{"compound": "Ti4AuSiC2", "space_group": "#187", "method": "r2SCAN meta-GGA", "interband ε2 (3 eV)": 13, "interband ε2 (5 eV)": 12}
{"compound": "La2Pd3PtGe4", "space_group": "#115", "method": "r2SCAN meta-GGA", "interband ε2 (0.5 eV)": 66, "interband ε2 (0.75 eV)": 47, "interband ε2 (1 eV)": 28, "interband ε2 (1.25 eV)": 21, "interband ε2 (1.5 eV)": 18, "interband ε2 (2 eV)": 12}